Calculated properties

## orthorhombic MnZrHf2 in Cmcm, #63
r²SCAN results
absolute local spin moment on Mn including SOC: 3.43 Bohr magnetons

## orthorhombic PuPtBaS3 in Cmcm, #63
r²SCAN results
absolute local spin moment on Pu including SOC: 4.10 Bohr magnetons

## orthorhombic Sn7Co2Ba3 in Cmmm, #65
r²SCAN results
absolute local spin moment on Co including SOC: 1.51 Bohr magnetons

## orthorhombic Pu2CuTlSe4 in Cmcm, #63
r2SCAN+rVV10 results
absolute local spin moment on Pu including SOC: 4.59 Bohr magnetons

## orthorhombic PuUCsO6 in Imma, #74
r²SCAN results
absolute local spin moment on Pu including SOC: 2.55 Bohr magnetons
total spin mag. moment incl. SO coupling: 2.84 μB per formula unit

## NbFeRuPt in Pmmm
r²SCAN results
absolute local spin moment on Nb including SOC: 0.37 Bohr magnetons
absolute local spin moment on Fe including SOC: 2.90 Bohr magnetons
absolute local spin moment on Ru including SOC: 0.34 Bohr magnetons
total spin mag. moment incl. SO coupling: 2.69 μB per formula unit

## orthorhombic BiBa2Te in Cmcm, #63
r2SCAN+rVV10 results
absolute local spin moment on Bi including SOC: 0.00 Bohr magnetons

## monoclinic PuNpNa2N4 in P2/m, #10
r²SCAN results
absolute local spin moment on Np including SOC: 1.22 Bohr magnetons
absolute local spin moment on Pu including SOC: 3.36 Bohr magnetons
absolute local spin moment on N including SOC: 0.14 Bohr magnetons
total spin mag. moment incl. SO coupling: 4.76 μB per formula unit

## rhombohedral Ni2Ba2FrF9 in R3m, #160
r2SCAN+U results
absolute local spin moment on Ni including SOC: 1.73 Bohr magnetons

## tetragonal Au4Sc4La5 in I4/m, #87
r²SCAN results
absolute local spin moment on Sc including SOC: 0.24 Bohr magnetons

## Ce3BiO4Cl4 in Pmm2
r2SCAN+U results
absolute local spin moment on Ce including SOC: 0.93 Bohr magnetons
total spin mag. moment incl. SO coupling: 2.97 μB per formula unit

## SrCrAmO4 in I4mm
r2SCAN+U results
absolute local spin moment on Cr including SOC: 2.29 Bohr magnetons
absolute local spin moment on Am including SOC: 5.19 Bohr magnetons

## orthorhombic Cu5IrZr6 in Cmmm, #65
r²SCAN results
absolute local spin moment on Zr including SOC: 0.14 Bohr magnetons
total spin mag. moment incl. SO coupling: 1.65 μB per formula unit

## CaNpCl6 in C2/m
r2SCAN+rVV10 results
absolute local spin moment on Np including SOC: 2.71 Bohr magnetons

## RbAc2US6 in R3
r2SCAN+rVV10 results
absolute local spin moment on U including SOC: 1.08 Bohr magnetons
total spin mag. moment incl. SO coupling: 0.93 μB per formula unit

## trigonal UCrAlO6 in P-31c, #163
r2SCAN+U results
absolute local spin moment on Cr including SOC: 2.37 Bohr magnetons
absolute local spin moment on U including SOC: 0.14 Bohr magnetons
total spin mag. moment incl. SO coupling: 2.99 μB per formula unit

## orthorhombic ULiKTe3 in Cmcm, #63
r2SCAN+rVV10 results
absolute local spin moment on U including SOC: 2.03 Bohr magnetons

## rhombohedral Pu3CaK4O8 in R-3m, #166
r²SCAN results
absolute local spin moment on Pu including SOC: 3.96 Bohr magnetons
total spin mag. moment incl. SO coupling: 13.55 μB per formula unit

## BaHfRuO6 in P312
r²SCAN results
absolute local spin moment on Ru including SOC: 1.05 Bohr magnetons
total spin mag. moment incl. SO coupling: 1.99 μB per formula unit

## trigonal RuBiYO6 in P-31c, #163
r²SCAN results
absolute local spin moment on Ru including SOC: 1.26 Bohr magnetons
total spin mag. moment incl. SO coupling: 2.09 μB per formula unit

## orthorhombic Ir3Fe5 in Cmmm, #65
r²SCAN results
absolute local spin moment on Ir including SOC: 0.94 Bohr magnetons
total spin mag. moment incl. SO coupling: 18.51 μB per formula unit

## trigonal FeEuTeO6 in P-31c, #163
r2SCAN+U results
absolute local spin moment on Eu including SOC: 6.00 Bohr magnetons
absolute local spin moment on Fe including SOC: 3.99 Bohr magnetons
total spin mag. moment incl. SO coupling: 10.98 μB per formula unit

## PbCrIO6 in P312
r²SCAN results
absolute local spin moment on Cr including SOC: 2.36 Bohr magnetons

## MnAu4Bi in P4/mmm
r²SCAN results
absolute local spin moment on Mn including SOC: 4.26 Bohr magnetons
total spin mag. moment incl. SO coupling: 4.33 μB per formula unit

## SrCoTeO5 in C2/c
r2SCAN+U results
absolute local spin moment on Co including SOC: 2.48 Bohr magnetons

## tetragonal SnTi2ScN in P4/mmm, #123
r²SCAN results
absolute local spin moment on Ti including SOC: 0.42 Bohr magnetons

## monoclinic UCeTl2S4 in P2/m, #10
r2SCAN+rVV10 results
absolute local spin moment on Ce including SOC: 0.99 Bohr magnetons
absolute local spin moment on U including SOC: 2.31 Bohr magnetons

## Na4CeNp3S8 in R-3m
r²SCAN results
absolute local spin moment on Ce including SOC: 0.99 Bohr magnetons
absolute local spin moment on Np including SOC: 3.52 Bohr magnetons
total spin mag. moment incl. SO coupling: 12.61 μB per formula unit

## orthorhombic VCrFr2S4 in Fddd, #70
r2SCAN+rVV10 results
absolute local spin moment on Cr including SOC: 2.66 Bohr magnetons
absolute local spin moment on V including SOC: 1.01 Bohr magnetons

## CrCoIr2 in Amm2
r²SCAN results
absolute local spin moment on Cr including SOC: 2.46 Bohr magnetons
absolute local spin moment on Co including SOC: 1.98 Bohr magnetons
absolute local spin moment on Ir including SOC: 0.48 Bohr magnetons
total spin mag. moment incl. SO coupling: 0.28 μB per formula unit

## triclinic NpK4O5 in P-1, #2
r2SCAN+U results
absolute local spin moment on Np including SOC: 0.96 Bohr magnetons

## rhombohedral NpFrBr6 in R-3m, #166
r2SCAN+U results
absolute local spin moment on Np including SOC: 2.29 Bohr magnetons